Simulation summary

chalcopyrite BeGeN2 by r2SCAN meta-GGA => avg. Bader vol. (Be) 1.6 Å3, avg. Bader vol. (Ge) 8.3 Å3, avg. Bader vol. (N) 13.5 Å3
C18H12Br2 in P2_1/c by r²SCAN+rVV10 => avg. Bader vol. (C) 10.4 Å3, avg. Bader vol. (H) 6.7 Å3, avg. Bader vol. (Br) 35.5 Å3
YAu2Sn in Fm-3m by r2SCAN meta-GGA => avg. Bader vol. (Y) 14.6 Å3, avg. Bader vol. (Au) 24.8 Å3, avg. Bader vol. (Sn) 21.5 Å3
Tl2IF in Pnma by r²SCAN+rVV10 => avg. Bader vol. (Tl) 29.0 Å3, avg. Bader vol. (I) 45.3 Å3, avg. Bader vol. (F) 14.5 Å3
SrCe3S6 in P21/m by r²SCAN+rVV10 => avg. Bader vol. (Sr) 19.8 Å3, avg. Bader vol. (Ce) 19.4 Å3, avg. Bader vol. (S) 30.0 Å3
Y2Ru5InSi2 in P4/mbm by r2SCAN meta-GGA => avg. Bader vol. (Y) 13.9 Å3, avg. Bader vol. (Ru) 19.7 Å3, avg. Bader vol. (In) 17.2 Å3, avg. Bader vol. (Si) 10.5 Å3
C10H19Cl2N5O2 in P2_1 by r²SCAN+rVV10 => avg. Bader vol. (C) 8.0 Å3, avg. Bader vol. (H) 4.9 Å3, avg. Bader vol. (O) 18.2 Å3, avg. Bader vol. (N) 14.0 Å3, avg. Bader vol. (Cl) 34.4 Å3
Rb3MnH6 in Fm-3m by r2SCAN meta-GGA => avg. Bader vol. (Rb) 27.6 Å3, avg. Bader vol. (Mn) 11.6 Å3, avg. Bader vol. (H) 11.7 Å3
Pd5Cu4Al in P4/mmm by r2SCAN meta-GGA => avg. Bader vol. (Pd) 16.8 Å3, avg. Bader vol. (Cu) 11.0 Å3, avg. Bader vol. (Al) 5.7 Å3
La2Pd5Cu2In in P4/mbm by r2SCAN meta-GGA => avg. Bader vol. (La) 20.0 Å3, avg. Bader vol. (Pd) 19.6 Å3, avg. Bader vol. (Cu) 12.6 Å3, avg. Bader vol. (In) 19.4 Å3
Ti2Au3Zn in P-3m1 by r2SCAN meta-GGA => avg. Bader vol. (Ti) 10.6 Å3, avg. Bader vol. (Au) 22.1 Å3, avg. Bader vol. (Zn) 11.9 Å3
Mg3ZnV8O16 in C2 by r²SCAN+U => avg. Bader vol. (Mg) 5.2 Å3, avg. Bader vol. (Zn) 10.8 Å3, avg. Bader vol. (V) 7.8 Å3, avg. Bader vol. (O) 13.1 Å3
CoNi2Zn8 in Immm by r2SCAN meta-GGA => avg. Bader vol. (Co) 13.1 Å3, avg. Bader vol. (Ni) 13.2 Å3, avg. Bader vol. (Zn) 12.8 Å3
ScRuRhIn in F-43m by r2SCAN meta-GGA => avg. Bader vol. (Sc) 9.8 Å3, avg. Bader vol. (Ru) 19.9 Å3, avg. Bader vol. (Rh) 19.8 Å3, avg. Bader vol. (In) 15.9 Å3
K3Ac2BiS6 in C2/m by r²SCAN+rVV10 => avg. Bader vol. (K) 21.5 Å3, avg. Bader vol. (Bi) 22.9 Å3, avg. Bader vol. (Ac) 25.0 Å3, avg. Bader vol. (S) 35.8 Å3
Mg3Cu8Ag in P3m1 by r2SCAN meta-GGA => avg. Bader vol. (Mg) 6.0 Å3, avg. Bader vol. (Cu) 16.1 Å3, avg. Bader vol. (Ag) 19.6 Å3